Computed values

With r2SCAN+rVV10//rev-vdW-DF2, we obtain for adsorbed CH₄ on Si-terminated Mo₃Si(110) (remark: the same calculation in rev-vdW-DF2 missed its lab check on binding energies) a ΔG of adsorption at 200 °C and a pressure of 10 Pa, harmonic adsorbate model of 0.62 eV, a ΔG of adsorption at 300 °C and a pressure of 10 Pa, harmonic adsorbate model of 0.77 eV and a ΔG of adsorption at 400 °C and a pressure of 10 Pa, harmonic adsorbate model of 0.92 eV.

With LAK on r2SCAN geometries, we obtain for an O atom (bonded to 3 In and 1 Zn at 1.99 to 2.31 Å) in amorphous oxide with a metal composition of In:Ga:Zn = 5:1:6 (pristine, quenched model 2) (remark: such values missed their lab check; a learned potential made the glass) a ¹⁷O quadrupole coupling constant (C_Q) of -2.45 MHz.

With CCSD(T)//ωB97X-D3(BJ), we obtain for the gas-phase insertion reaction of SiCl₂ with SiF₄ giving SiCl₂FSiF₃ (remark: the same calculation in ωB97M-V missed its lab check on activation energies) a ΔH‡ (298 K, singlet path, vs. separated reactants) of 87.3 kJ mol⁻¹.

With rev-vdW-DF2, we obtain for ring-C6 adsorbed on Co/Si-terminated CoSi(100) (ring-C6: a ring of bare carbon atoms) (remark: this method missed its lab check; the surface itself rearranges) a ΔE_form (ref. CH₄(g) and H₂(g)) of 12.46 eV.

With GGA-PBEsol, we obtain for S at the Σ11 (113)[1-10] symmetric tilt grain boundary in fcc Ir (one solute atom per 0.86 nm²) (remark: only its sign in r2SCAN was checked against measurements) a Rice-Wang change in work of separation per solute atom, solute left in its as-cleaved position (negative if embrittling) of -3.89 eV.

With r2SCAN meta-GGA, we obtain for an O atom (neighbours Ga at 1.83 Å (which has 4 O), In at 2.03 Å (5 O), In at 2.26 Å (5 O); 2.41 Å from the defect) at interstitial H (charge -1; as H on metal; nearest metals Ga at 1.8 Å, In at 1.9 Å, Ga at 2.8 Å, In at 3.1 Å and In at 3.3 Å) in amorphous oxide with a metal composition of In:Ga:Zn = 2:2:1 (remark: such values missed their lab check; a learned potential made the glass; usually not the lowest form at this charge) a ¹⁷O quadrupole coupling constant (C_Q) of 4.52 MHz and a η (EFG) of 0.62.

With r2SCAN with semicore states, we obtain for an O atom (bonded to 2 Ga and 1 Zn at 1.86 to 1.99 Å) in amorphous Ga-Zn oxide (Ga:Zn = 5:1) (defect-free, quenched sample 2) (remark: such values missed their lab check; a learned potential made the glass) a ¹⁷O quadrupole coupling constant (C_Q) of 5.54 MHz.

Calculations on the reaction Ta-O + NH3 → Ta-NH2 + H-O of one molecule with one Ta-O bond in amorphous-phase Ta₂O₅ (single site chosen for a low-energy product: bond length 1.92 Å, Ta under attack with 5 O neighbors, departing O with 2 Ta neighbors and a bond angle of 153°) with PBE0-D3(BJ) on r2SCAN+rVV10 geometries (remark: a learned potential made the glass) yield a calculated E_g(Γ) before the molecule arrives of 5.48 eV and a calculated Γ-point band gap of the supercell in the pre-reaction complex of 5.52 eV.

Calculations on hydroxylated bixbyite In2O3(111), with 3.4 bridging OH per nm², after replacing 0.6 OH per nm² by Br (1.78 nm² cell) with r2SCAN+rVV10 (remark: from a provisional projection) yield a mean ICOHP for Br-In pairs where the added Br binds to 2 In of -2.59 eV and a mean Br-In bond order (ICOBI) for added Br bonded to 2 In of 0.39.

Calculations on the aqueous conversion of [Sc(H2O)7]³⁺ (capped octahedral, singlet) to [Sc(H2O)8]³⁺ (square antiprismatic, singlet) (reaction balanced with liquid water) with PBE0-D3(BJ)/SMD//B3LYP-D4 with no outer waters (remark: not checked against measurements) yield a standard Gibbs energy change (ΔG°, 25 °C) of 12.3 kJ mol⁻¹.

With a collision-limit estimate on ωB97M-V//PBE0-D3(BJ), we obtain for the gas-phase reaction MgCp(SiMe3) → MgCp + SiMe3 (remark: not checked against measurements) a log10 of the upper limit to the high-pressure-limit rate constant (s⁻¹) at 200 °C of -10.4, a log10 of the upper limit to the high-pressure-limit rate constant (s⁻¹) at 300 °C of -5.5 and a log10 of the upper limit to the high-pressure-limit rate constant (s⁻¹) at 400 °C of -2.1.

Calculations on HCl on TiN(111) capped by 1 ML O in the N lattice sites of the next layer (coverage 1.08 × 10¹⁴ cm⁻², molecular state) with r2SCAN+rVV10 (remark: an idealized termination) yield a surface preparation energy (distortion to the adsorption geometry) of 0.01 eV, a ΔE_def of the adsorbate of 0.00 eV, an interaction energy of the deformed adsorbate and surface of -0.20 eV, a nonlocal vdW term of the adsorption energy of -0.10 eV, a ΔZPE of adsorption of 0.04 eV and a maximum harmonic frequency of the adsorbate of 2809 cm-1.

With HSE06-D3(BJ)//r2SCAN+rVV10, we obtain for the etch step Cl2(g) → Cl (near the surface, with no covalent bond to it) + Cl (on a further Si), with none of the surface's bonds parted (the first reaction of Cl2 near the Si-Ge back bond of (*Ge)SiCl3; once the site has reacted with 2 Cl2; Ge in place of two of the site's Si neighbours) on Si(100)-(2×1) surface with every surface dimer terminated by one Cl per atom (simulation cell with a 1.18 nm² cross-section parallel to the surface) (remark: r2SCAN+rVV10 missed its lab check on barriers; a higher saddle may lie on the way; another bond may react more easily; includes the strain of a crowded layer; the product is barely a minimum) a transition-state energy relative to the final state, E_TS − E_FS of 0.05 eV.

Calculations on an O atom (neighbours In at 2.05 Å (which has 4 O), In at 2.07 Å (5 O), In at 2.11 Å (5 O); 2.75 Å from the defect) at an O vacancy (charge 0; the missing O was bonded to 3 In; nearest metals In at 1.9 Å, In at 2.5 Å, In at 2.5 Å, In at 3.1 Å and In at 3.3 Å) in amorphous ternary oxide containing indium and zinc in a mole ratio of 5 to 1 with r2SCAN meta-GGA (remark: such values missed their lab check; a learned potential made the glass; it may ionize in a larger cell) yield a ¹⁷O quadrupole coupling constant (C_Q) of 4.87 MHz and a η (EFG) of 0.15.

Calculations on the gas-phase dissociative electron attachment e⁻ + GaMe(OAc) → Ga(OAc) + CH3⁻ with CCSD(T)//ωB97X-D3(BJ) (remark: not checked against measurements) yield a thermodynamic threshold energy at 0 K of 1.00 eV.

With r2SCAN meta-GGA, we obtain for an In atom (bonded to 6 O; 2.80 Å from the defect) at interstitial H (charge +1; as a hydroxyl; nearest metals In at 2.5 Å, In at 2.6 Å, Ga at 2.6 Å, In at 2.6 Å and In at 2.7 Å) in amorphous In-Ga oxide (In:Ga = 2:1) (remark: such values missed their lab check, which had only other elements; a learned potential made the glass) a ¹¹⁵In NMR quadrupolar coupling parameter C_Q of 183 MHz and a η (EFG) of 0.72.

With transition-state theory on rev-vdW-DF2//r2SCAN+rVV10, we obtain for the etch step *RhCl + *Cl → RhCl2(g) (the Rh is an adatom, and takes Cl from the terrace) on Rh(111) with 4.0 Cl per nm² on its terrace (0.99 nm² cell) (remark: not checked against measurements; a higher saddle may lie on the way; its electronic state is in doubt; r2SCAN+rVV10's magnetism here may be an artefact; the products lie above the transition state) a log10 of the rate coefficient for barrier crossing in s⁻¹ at 25 °C of 11.7.

With r2SCAN meta-GGA, we obtain for an O atom (bonded to 1 In, 2 Ga and 1 Zn at 1.90 to 2.36 Å) in melt-quenched amorphous InGaZnO₄ (quench rate 3 K/ps) (pristine, quenched model 5) (remark: such values missed their lab check; a learned potential made the glass) a ¹⁷O quadrupole coupling constant (C_Q) of 4.79 MHz and a η (EFG) of 0.87.

Calculations on the proton dissociation step [Mo(OH)(H₂O)₅]^2+ <=> [Mo(OH)₂(H₂O)₄]^+ + H^+ in water with PBE0-D3(BJ)/SMD//B3LYP-D4 with 12 explicit outer waters (remark: the same calculation in ωB97M-V/SMD missed its lab check; the method's mean absolute error on like measurements is 2.2 log units) yield a pK_a at 25 °C of 3.8.

Calculations on wurtzite GaN with Be on 8.33% of the cation sites and O on 8.33% of the anion sites (stress-free, one quasi-random Ga44Be4N44O4 cell, lowest unconstrained path found for polarization reversal in 48 formula units) with r2SCAN meta-GGA (remark: not checked against measurements) yield a ferroelectric switching energy barrier of 109.3 meV per formula unit.

Calculations on the oxidation of the Si–H bond in Si(OH)F₂-H by HO₂⁻ in water (3 extra explicit H2O, [etchant] = 1 M, multistep oxidation pathway) with PBE0-D3(BJ)/SMD//B3LYP-D4 (remark: this method missed its lab check) yield an activation free energy at 25 °C (largest rise from the reactants or any earlier minimum, on or off the pathway) of 68.5 kJ mol⁻¹ and a log10 of the Eyring rate constant per bond (s⁻¹) at 25 °C and 1 M etchant of 0.8.

Calculations on the reaction Si-Si + HCl → Si-Cl + H-Si of one molecule with one Si-Si bond in Si₄₀C₄₄H₆₀ model of a-SiC:H at 42 at% H (single site chosen for a low-energy TS: bond length 2.28 Å, Si under attack bound to 2 C and 2 Si, departing Si bound to 3 C and 1 Si with angles of 103°, 112° and 117° to that bond) with r2SCAN on r2SCAN+rVV10 geometries (remark: the same calculation in r2SCAN+rVV10 missed its lab check on reaction energies; the glass is a bond-switching model; other bonds change too) yield a ΔE_rxn (vs. free molecule + empty glass, negative = favourable) of 1.17 eV.

With r2SCAN+rVV10, we obtain for InMe3 adsorbed on Si0.5Ge0.5(100), with OH on each dimer's Si and H on its Ge, on alternate sides of the row (coverage 0.82 per nm², reacted: split into InC2H6 (on Ge and O) and CH3 (on Si), 1 In-C bond opened) (remark: not checked against measurements; one random arrangement of the alloy; other products may be lower) a reactive adsorption energy relative to the gas-phase molecule (negative = exothermic) of -1.43 eV.

Calculations on the gas-phase reaction Ru(C6H6)(chd) → Ru(C6H6) + chd (chd: 1,3-cyclohexadiene) with PBE0-D3(BJ) (remark: not checked against measurements) yield a reaction enthalpy at 298 K of 341.3 kJ mol⁻¹ and an entropy change on reaction at a temperature of 298 K and a pressure of 1 bar of 197 J/(mol K).

Calculations on the reaction Zr-O + H2O → Zr-OH + H-O of one molecule with one Zr-O bond in amorphous-phase ZrSiO₄ (attack at the Zr of one ZrO7 unit, 2.12 Å bond taken as typical, leaving O shared by 3 Zr at 109° and 132° to this bond) with r2SCAN on r2SCAN+rVV10 geometries (remark: not checked against measurements; a learned potential made the glass; other bonds change too; the search is unsure in glasses with a metal; includes a lasting rearrangement of the glass) yield an E(pre-reaction complex) − E(empty glass) − E(free molecule) of -1.08 eV.

Calculations on an m-Hf₀.₅Zr₀.₅O₂ (100) slab in vacuum (P21/c, 6 cation layers) (alternating Hf and Zr planes, 2 HCl adsorbed per 27 Å² cell on each surface) with PBEsol on r2SCAN+rVV10 geometries (remark: not checked against measurements; sensitive to the arrangement of H) yield an absolute difference in E_vac between the top and bottom surfaces of 0.00 eV.

With harmonic transition-state theory on r2SCAN+rVV10//rev-vdW-DF2, we obtain for the reaction Al(CH3CH(CH2)CH3)Cl* → AlCl* + CH3CH(CH2)CH3* on Al-terminated θ-CuAl2(001) (remark: the same calculation in rev-vdW-DF2 missed its lab check on barriers) a log₁₀ of the forward rate constant k_f (s⁻¹) at 200 °C of 5.5, a log₁₀ of the forward rate constant k_f (s⁻¹) at 300 °C of 6.8, a log₁₀ of the forward rate constant k_f (s⁻¹) at 400 °C of 7.7 and a common logarithm of the rate constant of the back reaction in s⁻¹ per site, at 300 °C and unit coverages of 10.5.

With CCSD(T)//ωB97X-D3(BJ), we obtain for the gas-phase insertion reaction of SiCl₂ with WOF₄ giving WO(SiCl₂F)F₃ (remark: the same calculation in ωB97M-V missed its lab check on transition metals' reaction enthalpies) an enthalpy of reaction at 298 K of -148.5 kJ mol⁻¹.

Calculations on the aqueous cleavage of the Si-Ge bond of Si(OSiH3)(GeH3)2-GeH3 (a cluster model of SiGe under its native oxide) by HF2⁻ (3 further explicit waters, etchant at 1 mol/L, associative path) with LC-ωPBE-D3(BJ)/SMD//B3LYP-D4 (remark: this method missed its lab check; rough, as its top isn't a saddle; ωB97M-V's barriers for Ge and SiGe are far above those from measured etch rates) yield a maximum Gibbs energy rise from the reactants or any minimum to a later transition state at 25 °C of 85.6 kJ mol⁻¹ and a log10 of the Eyring rate constant per bond (s⁻¹) at 25 °C and 1 M etchant of -2.2.

With LAK on r2SCAN geometries, we obtain for an O atom (bonded to 3 In and 1 Zn at 2.10 to 2.35 Å) in amorphous oxide with a metal composition of In:Ga:Zn = 3:1:2 (pristine, quenched model 2) (remark: such values missed their lab check; a learned potential made the glass; the sign means little, as η is near 1) a ¹⁷O quadrupole coupling constant (C_Q) of -1.25 MHz.

With r2SCAN meta-GGA, we obtain for Li on Ga's site in wurtzite GaN [P63mc] (in its lowest form at each charge) (remark: not checked against measurements) a lowest eigenvalue of the elastic dipole tensor in charge state -2, with the Fermi level at the VBM (positive for lattice expansion) of 0.0 eV, a middle eigenvalue of the elastic dipole tensor, charge state -2, E_F at the valence band maximum (positive for lattice expansion) of 0.0 eV and a largest elastic dipole eigenvalue at charge -2, Fermi energy at the valence-band maximum (positive if the lattice expands) of 4.7 eV.

Calculations on a Ga atom (bonded to 4 O; 3.16 Å from the defect) at an O vacancy (charge +2; the missing O was bonded to 3 Ga; nearest metals Ga at 1.7 Å, Ga at 2.1 Å, Ga at 2.2 Å, Ga at 2.4 Å and Ga at 3.2 Å) in amorphous ternary oxide containing indium and gallium in a mole ratio of 1 to 5 with r2SCAN meta-GGA (remark: such values missed their lab check; a learned potential made the glass; the sign means little, as η is near 1) yield a ⁷¹Ga quadrupole coupling constant (C_Q) of 34.7 MHz and a η (EFG) of 0.93.